Computed values

Compound  System  Method  Remark  Nitrogen dissolution energy (HF + NH3 in, H2O out) [eV per N]  ΔE_vac(doped) − ΔE_vac(undoped), both taken as the originally higher-E_vac face minus the originally lower one [eV]
freestanding Hf0.5Zr0.5O2 membrane with (100) faces and 6 cation layers, derived from the polar oIII polymorph (Pca2_1)  polar axis c, Hf and Zr in alternate planes, 1×2 cell, bare, doped with 1 N for O and 1 F for O per 51 Å² cell, dopants in the outermost cation layer at the face with the lower vacuum level before doping  LDA on r2SCAN+rVV10 geometries  not checked against measurements; the doped film is only metastable  0.998  0.35